DFT results

Σ5 (310)[001] symmetric tilt coincidence-site-lattice boundary in CsCl-type RuAl with Mn occupying the Al site, replacing aluminum 2.0 Å from the grain-boundary plane, one solute atom for every 0.84 nm²; DFT-r2SCAN (remark: not checked against measurements); segregation energy E_seg (zero: solute substituting in bulk RuAl, negative: bound): 0.30 eV